First-principles data

At the TASK level, a sheet of YHSe2 shows an ionization potential of 6.5 eV.

According to r2SCAN, CaAg3In [I4mm, #107] has a D(E) averaged from about 0.2 eV below to about 0.2 eV above EF of 0.397 states/eV per atom.

At the SevenNet-l3i5 (machine-learned potential) level, S substituting for O (next to 2 Al and 1 Ti) in β-Al2TiO5 [Cmcm] (1 in 30) shows a substitution energy of 4.5 eV.

At the PBEsol+DMFT level, TaNbZn2 [P4mm, #99] shows a long-time d-shell moment in the paramagnet (maximum over sites) of 0.120 μB, a highest instantaneous on-site magnetic moment of the d electrons of 1.758 μB and a quasiparticle mass enhancement of 1.051.

Experiment gives undoped BiSCl (SbSI type, Pnma) a band gap of 1.89 eV. At the rev-vdW-DF2 level, neutral argon at an interstitial site in demicheleite-(Cl) (BiSCl) (24-atom cell) shows a calculated largest Eg near the Fermi energy of 1.774 eV and a calculated energy of the lowest unoccupied state relative to the highest occupied state of 1.774 eV.

According to BEEF-vdW, the (0001) surface of MgAg3 [P63/mmc] (7.1 Å film) has a D(E) averaged from about 0.2 eV below to about 0.2 eV above EF of 0.371 states/eV per atom.

At the LDA level, the (10-10) face of TiCoGe [P6_3mc, #186] (10.3 Å film) shows a work function Φ of 4.7 eV.

At the SOGGA level, a neutral tantalum vacancy (site 1 of 3) in Ta4NbV3C8 [Pmm2, #25] (32-atom cell, from the pure elements) (remark: doubtful: it includes the strain energy of another functional's geometry) shows an E_form of 5.3 eV.

In experiments on Ga2O3 (R-3c), the smallest direct gap is 5.3 eV (α (corundum)). At the HSE06@PBE level, corundum-type Ga2O3 shows a calculated smallest direct gap of 4.636 eV.

At the HSE06 level, the (100) surface of TaMo10 [C2/m] (5.6 Å film) shows a work function Φ of 3.7 eV.

At the r2SCAN level, silicon on the antimony site in Au5AgSb [P4/mmm, #123] (1 in 4) (remark: doubtful) shows a D(E) averaged from about 0.4 eV below to about 0.4 eV above EF of 0.323 states/eV per atom.

According to OFR2, a neutral Mg-on-La antisite (next to 12 La) in MgLa7 [Fm-3m] (32-atom cell) has a D(E) averaged from about 0.4 eV below to about 0.4 eV above EF of 1.387 states/eV per atom.

According to r2SCAN, nitrogen on the oxygen site (site 1 of 3) in Yb2Si2O7 [C2/m, #12] (7.14% N) (remark: doubtful) has a D(E) averaged from about 0.4 eV below to about 0.4 eV above EF of 2.295 states/eV per atom.

According to HSE06, Sr4Te3 [R-3m, #166] has a calculated largest Eg near the Fermi energy of 0.858 eV.

At the LDA level, MnIr5 [Cmmm, #65] (remark: doubtful: it includes the strain energy of another functional's geometry) shows an E_f of -0.1 eV/atom.

At the PBEsol level, rhenium on the strontium site in tetragonal SrCuO2 (1 in 8) (remark: doubtful: differences from other cells or methods may come from unequal k-meshes, smearings or other settings) shows a maximum local spin moment of 1.126 μB.

At the r2SCAN level, a neutral Zn vacancy in GdZnAsO [P4/nmm] (32-atom cell, from the pure elements) (remark: doubtful) shows an E_form of 1.3 eV.

At the MACE-MPA-0 (machine-learned potential) level, the (010) face of Ag2Nb3Se6Te [Amm2, #38] (10.2 Å film) shows a specific surface energy of 0.7 J/m2.

According to LDA, antimony on the zinc site in Hg2Zn2SeTe3 [P-4m2, #115] (1 in 8) (remark: doubtful: it includes the strain energy of another functional's geometry) has a substitution energy of 2.1 eV.

According to PET-OMat-S (machine-learned potential), TiTaIr2 [P4/mmm, #123] (remark: without LO-TO splitting) has a highest Γ-point phonon frequency of 285 cm-1.

According to LDA, lead on the lithium site in Cs2LiTlCl6 [Fm-3m, #225] (1 in 4) (remark: doubtful: it includes the strain energy of another functional's geometry) has a substitution energy of 2.3 eV.

When undoped Ag2CO3 (monoclinic, P21/m) is measured, the band gap is 2.5 eV. According to optB88-vdW, iron on the silver site in Ag2CO3 [P2_1/m, #11] (1 in 12) (remark: doubtful: the moment doesn't fit the electron count, so bands are partly filled on this k-mesh) has a calculated largest Eg near the Fermi energy of 0.375 eV and a calculated energy of the lowest unoccupied state relative to the highest occupied state of 0.000 eV.

According to r²SCAN+rVV10, aluminum on the germanium site (site 2 of 3) in SnGe3Te4 [Pm, #6] (1 in 12) has a calculated energy of the lowest unoccupied state relative to the highest occupied state of 0.000 eV.

At the PET-MAD-S 1.6 (machine-learned potential) level, Nb3PS6 [P2_1/m, #11] shows an average volume per atom of 19 A^3/atom.